Calculated properties

formula	symmetry	case	method	result
TiV2NbO8	P2/m	at 2.5 GPa	r2SCAN+SOC	total magnetic moment per atom 0.25 μ_B/atom
CuScOTe	P4/nmm	-	MACE-MPA-0 (machine-learned potential)	average volume per atom 17.3 A^3/atom
Ti2Pt3S3Se7	P3m1	at p = 4 GPa	r2SCAN+D3(BJ)	unit-cell edge length a 3.584 Å; lattice parameter c 25.84 Å; volumetric mass density 7.686 g/cc; mean distance to the closest neighbouring atom 2.467 Å; minimum first-shell distance around Ti 2.443 Å; distance from Ti to its farthest first-shell neighbor 2.559 Å
C6H4Br2O2S	Pc	(001) in-plane biaxial strain of +2%, no out-of-plane cell relaxation	HSE06+D3(BJ)	theoretical band-gap energy 4.08 eV
Y5Cu4Ga	P4/mmm	+1.2% uniaxial strain along [001]	PET-MAD-S 1.6 (machine-learned potential)	average volume per atom 21.2 A^3/atom
Sr4MgZn3Ge4	C2/m	-	GGA-PBEsol	formation energy from the elements -0.52 eV/atom
KTlI2	R-3m	at 2 GPa	GLLB-SC	theoretical lowest direct bandgap 4.853 eV
EuCo4P3	P4/mmm	biaxial ε∥ = +2%, (001) plane	HSE	average volume per atom 13.8 A^3/atom